First-principles data

When CsRbSn2Bi2 in P3m1, no. 156 is calculated with r2SCAN+rVV10, the energy separation ΔE to the next valence band is 0.59 eV.
When MoNi4Pd in F-43m is calculated with r2SCAN meta-GGA, the nearest-neighbour spacing d(Ni–Ni) is 2.32 angstrom, the distance between the nearest molybdenum and nickel atoms is 2.73 angstrom and the distance between the nearest nickel and palladium atoms is 2.73 angstrom.
When Ca2Co3O8 in P63mc, no. 186 is calculated with r2SCAN+U, the effective mass of electrons in the (001) plane is 1.7 m₀.
When MgScGaCl6 in P-31c, no. 163 is calculated with r2SCAN+rVV10, the effective mass of electrons in the (001) plane is 3.5 m₀ and the m_e* along c is 2.6 m₀.
When KHgPuSe3 in Cmcm, no. 63 is calculated with r2SCAN+rVV10, the average QTAIM atomic volume of K is 21.9 Å³, the average QTAIM atomic volume of Hg is 24.1 Å³, the average QTAIM atomic volume of Pu is 21.3 Å³ and the average QTAIM atomic volume of Se is 35.2 Å³.
When TiV7 in R-3m, no. 166 is calculated with r2SCAN meta-GGA, the (ρλ)_max (worst transport axis) is 6.78 ×10⁻¹⁶ Ω m².
When TiRu4Si3 in Pmmm, no. 47 is calculated with r2SCAN meta-GGA, the plasma frequency ω_p is 2.41 eV, the root mean square (RMS) electron velocity on the Fermi surface is 4.38 ×10⁵ m/s, the λ × ρ_0 is 41.4 ×10⁻¹⁶ Ω m², the minimum plasma frequency is 1.65 eV, the highest plasma frequency ω_p in any direction is 3.09 eV and the figure of merit ρλ along the optimal transport axis is 28.5 ×10⁻¹⁶ Ω m².
We ran r2SCAN meta-GGA on Ba2GaSi3 in Fmmm and found that its mean interband ε″ (800–2500 nm) is 20.
We ran r2SCAN+rVV10 on InBi5 in Cmmm and found that its occupied Bi 6p band center relative to the Fermi level is -2.77 eV.
When NaFe2Mo3O12 in P-1, no. 2 is calculated with r2SCAN+U shifted to the HSE06 gap, the long-wavelength index of refraction is 2.11, the high-frequency relative permittivity is 4.45, the refractive index n (λ = 589 nm) is 2.05, the Δn (long-wavelength limit) is 0.102, the birefringence Δn at 589 nm is 0.270 and the direct absorption edge (α = 1 μm⁻¹) is 1.16 eV.
When MnPd7Te2 in I4/mmm is calculated with r2SCAN meta-GGA, the real part of the dielectric function at 633 nm is -6.1 and the imaginary part of the dielectric function at 633 nm is 25.
When YbRhIn2 in Cmcm is calculated with r2SCAN meta-GGA, the elastic constant C11 is 109 GPa, the elastic constant C12 is 61.4 GPa, the elastic constant C13 is 86.8 GPa, the elastic constant C22 is 114 GPa, the elastic constant C23 is 59.0 GPa and the elastic constant C33 is 109 GPa.
We ran r2SCAN meta-GGA on Mn2Pd3Pt4 in C2/m, no. 12 and found that its incompressibility is 197 GPa.
When KTlGeTe2S in C2/m, no. 12 is calculated with r2SCAN+rVV10, the energy above the convex hull is 24 meV/atom, the cohesive energy (E_coh) is 3.17 eV/atom, the D_calc is 5.08 g/cm³ and the formation enthalpy with spin-orbit coupling is -0.575 eV/atom.
We ran r2SCAN+rVV10 on ordered Ba2Sb0.5P0.5 in C2/c, no. 15 and found that its average QTAIM atomic volume of Ba is 37.9 Å³, its average QTAIM atomic volume of Sb is 58.6 Å³ and its average QTAIM atomic volume of P is 37.6 Å³.
We ran r2SCAN meta-GGA on SrNiRh2Ga4 in R-3m, no. 166 and found that its formation enthalpy is -0.58 eV/atom.
When Ni4PdPt3 in P4/mmm, no. 123 is calculated with r2SCAN meta-GGA, the CIE L* is 85, the CIELAB a* is 2, the CIELAB b* is 6 and the metric chroma C*_ab is 6.
We ran r2SCAN meta-GGA on VMnCo4Si2 in R-3m, no. 166 and found that its V 3d partial density of states at the Fermi level per eV per V atom is 1.38, its Mn 3d partial density of states at the Fermi level per eV per Mn atom is 0.35, its Co 3d partial density of states at the Fermi level per eV per Co atom is 0.29 and its Si 3p partial density of states at the Fermi level per eV per Si atom is 0.17.
When Fr2UTe4 in I4/mmm, no. 139 is calculated with r2SCAN+rVV10, the average QTAIM atomic volume of Fr is 46.8 Å³, the average QTAIM atomic volume of U is 21.0 Å³ and the average QTAIM atomic volume of Te is 51.3 Å³.
We ran r2SCAN meta-GGA on K2TiO3 in Cmcm, no. 63 and found that its shear modulus μ is 28.0 GPa, its elastic modulus is 73.0 GPa, its Poisson's coefficient ν is 0.30, its D_calc is 3.04 g/cm³, its bulk modulus (K) is 60.4 GPa and its universal anisotropy is 2.0. Measurements on it find a density of 3.1 g/cm³ (orthorhombic, 298 K).
When BaCu5Al2 in Immm, no. 71 is calculated with r2SCAN meta-GGA, the average Ba Bader charge is 1.17 e, the average Cu Bader charge is -0.67 e and the average Al Bader charge is 1.09 e.
We ran r2SCAN+rVV10 on SrIn2SnBi2 in Pmc21, no. 26 and found that its (ρλ)_max (worst transport axis) is 50.9 ×10⁻¹⁶ Ω m².
We ran r2SCAN meta-GGA on Sc2Pd6Ga in R-3m, no. 166 and found that its DOS at the Fermi level is 0.31 per eV per atom.
When Cu3TeS4 in Pmn21, no. 31 is calculated with r2SCAN meta-GGA, the CIE L* is 72, the CIELAB a* is 2, the CIELAB b* is 0.00 and the metric chroma C*_ab is 2.